Simulation summary

When CuAg₃Sn₂S₄Se₂ (P1) is calculated with HSE06 hybrid DFT (remark: doubtful: it includes the strain energy of another functional's geometry), the Ag₂SnS₂Se–Cu₂SnS₂Se mixing energy (Cmc21 endmembers as reference) is 4.072 meV/atom.